- In5As4Sb [R3m], +0.75% uniaxial strain along [11-20]: GGA-PBEsol (remark: without LO-TO splitting) highest zone-center phonon 215 cm⁻¹
- hafnium vanadium nitride (HfV2N) [P4/nmm]: MACE-MPA-0 (machine-learned potential) (remark: without LO-TO splitting) highest zone-center phonon 513 cm⁻¹